Computed values

When Cr2TiV2O10 (space group P-1) is calculated with r²SCAN+U, the largest site-resolved magnetic moment is 2.40 μ_B, the μ_0M_s is 0.20 T and the E(lowest non-FM order) − E(FM) is -4 meV per magnetic atom.
We ran r²SCAN on Ir₂O₈Sr₃ (space group P2₁/m, No. 11) and found that its largest site-resolved magnetic moment is 0.79 μ_B, its μ_0M_s is 0.00 T and its E(lowest non-FM order) − E(FM) is -21 meV per magnetic atom.